Calculated properties

According to r2SCAN with HSE06 band edges + a polaron self-interaction correction, Ga on Si's site in α-quartz SiO2 [P3221] (remark: such peaks were too low in GaN; this method missed its lab check on levels) has a luminescence peak if a centre of charge 0 captures an electron radiatively of 3.77 eV.